DFT results

Ge(110):H (1 H per top Ge), etch step (*Ge)(*GeH)2Ge• + SF4(g) → (*Ge)(*GeH)2GeF + SF3(g) (the dangling bond taking F from SF4), 1.36 nm² cell by r²SCAN+rVV10 (remark: a structure isn't fully relaxed) => length of the new Ge-F bond in the product 1.78 Å